First-principles data

[ab initio molecular dynamics (r2SCAN, at a learned potential's melting point)] monoclinic Sc3ReO [C2/m, monoclinic], temperature: melting, phases: both: volume of the solid at the calculated melting point from ab initio molecular dynamics = 16.98 Å³ per atom